DFT results

The reaction hexyne → C6H10(HO)* (in which the surface's Si-O bond parts, with what it took from the surface in brackets; hexyne = 3-hexyne) on OH-terminated amorphous SiO2 (4.1 OH nm⁻²) (1.45 nm² cell, gas at 10 Pa) was studied in transition-state theory on HSE06-D3(BJ)//r²SCAN+rVV10 (remark: r2SCAN+rVV10 missed its lab check on sticking probabilities; one patch of a glass that a learned potential made; the slab has a lower form; with estimated vibrations), where its log10 of the net rate per site in s⁻¹ at 150 °C, ignoring competing reactions equals -15.2, its log10 of the net rate per site in s⁻¹ at 250 °C, ignoring competing reactions equals -12.6, its log10 of the net rate per site in s⁻¹ at 350 °C, ignoring competing reactions equals -10.7 and its log10 of the net rate per site in s⁻¹ at 450 °C, ignoring competing reactions equals -9.4. Within transition-state theory on rev-vdW-DF2//r²SCAN+rVV10, the reaction BuNH2 → C4H10N* + H* (by C-H scission; BuNH2 = butylamine) on bare Cu(111) surface (0.88 nm² cell, gas at 10 Pa) (remark: this method missed its lab check on sticking probabilities; assumes that the H is carried off; the product is barely a minimum) is found to have a log10 of the net rate per site in s⁻¹ at 150 °C, ignoring competing reactions of -1.5, a log10 of the net rate per site in s⁻¹ at 250 °C, ignoring competing reactions of -1.2, a log10 of the net rate per site in s⁻¹ at 350 °C, ignoring competing reactions of -0.9 and a log10 of the net rate per site in s⁻¹ at 450 °C, ignoring competing reactions of -0.7. The reaction [C2H2N3]* + HfCp(NMe2)3 → NMe2* + [C2H2N3]Hf(C5H5)(NMe2)2 (HfCp(NMe2)3 = (cyclopentadienyl)tris(dimethylamido)hafnium) at a full inhibitor layer of 1,2,4-triazole (bound by triazole + NH2* → C2H2N3* + NH3; 3.4 per nm²), less one molecule per cell, on amorphous Si3N4 surface with 4.3 NH2 nm⁻² and 4.3 NH nm⁻² (1.16 nm² cell, gas at 10 Pa) was studied in transition-state theory on optB88-vdW//r²SCAN+rVV10 (remark: not checked against measurements; a lower path may exist; its edge-sharing tetrahedra may be unusually reactive; one patch of a glass that a learned potential made; the slab has a lower form; with estimated vibrations), where its log10 of the net rate per site in s⁻¹ at 150 °C, ignoring competing reactions equals -18.6, its log10 of the net rate per site in s⁻¹ at 250 °C, ignoring competing reactions equals -15.5 and its log10 of the net rate per site in s⁻¹ at 350 °C, ignoring competing reactions equals -13.9. The reaction Ru(C6H6)(chd) → Ru(chd)* + C6H6* (Ru(C6H6)(chd) = (benzene)(1,3-cyclohexadiene)ruthenium) at a full inhibitor layer of acetic acid (bound by AcOH → C2H3O2* + ½ H2; 5.6 per nm²) on clean (100) surface of TiN (1.78 nm² cell, gas at 10 Pa) was studied in transition-state theory on r²SCAN+rVV10 (remark: not checked against measurements; from a constrained structure, not a true saddle; the final products' energy is unknown; with estimated vibrations), where its log10 of the net rate per site in s⁻¹ at 150 °C, ignoring competing reactions equals -69.5, its log10 of the net rate per site in s⁻¹ at 250 °C, ignoring competing reactions equals -56.4 and its log10 of the net rate per site in s⁻¹ at 350 °C, ignoring competing reactions equals -47.5. The reaction Hf(NMe2)4 → C8H23HfN4* + H* (by C-H scission; Hf(NMe2)4 = tetrakis(dimethylamido)hafnium) at a full inhibitor layer of butanoic acid (bound by nPrCOOH → C4H7O* + O* + ½ H2; 4.0 per nm²), less one molecule per cell, on bare W(110) surface (1.48 nm² cell, gas at 10 Pa) was studied in transition-state theory on rev-vdW-DF2//r²SCAN+rVV10 (remark: not checked against measurements; assumes that the H is carried off; with estimated vibrations), where its log10 of the net rate per site in s⁻¹ at 150 °C, ignoring competing reactions equals 2.0, its log10 of the net rate per site in s⁻¹ at 250 °C, ignoring competing reactions equals 0.3 and its log10 of the net rate per site in s⁻¹ at 350 °C, ignoring competing reactions equals -0.8. Within transition-state theory on ωB97M-V//r²SCAN+rVV10, the reaction O-H* + Hf(NEtMe)4 → O-Hf(NEtMe)3* + HNEtMe (Hf(NEtMe)4 = tetrakis(ethylmethylamido)hafnium) at a full inhibitor layer of acetic acid (bound by AcOH + OH* → C2H3O2* + H2O; 6.7 per nm²), less one molecule per cell, on OH-terminated amorphous HfO2 (6.7 OH nm⁻²) (1.19 nm² cell, gas at 10 Pa) (remark: not checked against measurements; a surface atom is drawn up, over an unknown barrier; crowded by its periodic images; from a constrained structure, not a true saddle; one patch of a glass that a learned potential made; the separated products may be too high; the true top may be higher; with estimated vibrations) is found to have a log10 of the net rate per site in s⁻¹ at 150 °C, ignoring competing reactions of -5.9, a log10 of the net rate per site in s⁻¹ at 250 °C, ignoring competing reactions of -6.2 and a log10 of the net rate per site in s⁻¹ at 350 °C, ignoring competing reactions of -6.3. The reaction Ru(C6H6)(chd) → Ru(chd)* + C6H6* (Ru(C6H6)(chd) = (benzene)(1,3-cyclohexadiene)ruthenium) at a full inhibitor layer of butanethiol (bound by BuSH → C4H9S* + ½ H2; 5.7 per nm²), less one molecule per cell, on bare Ru(0001) surface (1.57 nm² cell, gas at 10 Pa) was studied in transition-state theory on optB88-vdW//r²SCAN+rVV10 (remark: not checked against measurements; a structure isn't fully relaxed; an upper limit; from a constrained structure, not a true saddle; the final products' energy is unknown; the true top may be higher; with estimated vibrations), where its log10 of the net rate per site in s⁻¹ at 150 °C, ignoring competing reactions equals -15.2, its log10 of the net rate per site in s⁻¹ at 250 °C, ignoring competing reactions equals -12.7 and its log10 of the net rate per site in s⁻¹ at 350 °C, ignoring competing reactions equals -10.9. The reaction Ru(dmbd)(CO)3 → Ru(dmbd)(CO)2* + CO (Ru(dmbd)(CO)3 = tricarbonyl(2,3-dimethylbutadiene)ruthenium) on hydroxylated m-ZrO2(-111) surface (4.5 bridging OH/nm²) (1.33 nm² cell, gas at 10 Pa) was studied in transition-state theory on rev-vdW-DF2//r²SCAN+rVV10 (remark: this method missed its lab check on sticking probabilities), where its log10 of the net rate per site in s⁻¹ at 150 °C, ignoring competing reactions equals -11.3, its log10 of the net rate per site in s⁻¹ at 250 °C, ignoring competing reactions equals -9.5, its log10 of the net rate per site in s⁻¹ at 350 °C, ignoring competing reactions equals -8.3 and its log10 of the net rate per site in s⁻¹ at 450 °C, ignoring competing reactions equals -7.4. The reaction [C6H6N]* + Mo(cht)(CO)3 → [C6H6N]Mo(cht)(CO)2* + CO (Mo(cht)(CO)3 = tricarbonyl(cycloheptatriene)molybdenum) at a full inhibitor layer of aniline (bound by aniline + OH* → C6H6N* + H2O; 4.5 per nm²), less one molecule per cell, on OH-terminated amorphous Al2O3 (7.2 OH nm⁻²) (1.11 nm² cell, gas at 10 Pa) was studied in transition-state theory on optB88-vdW//r²SCAN+rVV10 (remark: not checked against measurements; a spectator ligand has slipped on or left its metal; from a constrained structure, not a true saddle; one patch of a glass that a learned potential made; the slab has a lower form; with estimated vibrations), where its log10 of the net rate per site in s⁻¹ at 150 °C, ignoring competing reactions equals -18.7, its log10 of the net rate per site in s⁻¹ at 250 °C, ignoring competing reactions equals -15.6 and its log10 of the net rate per site in s⁻¹ at 350 °C, ignoring competing reactions equals -13.4.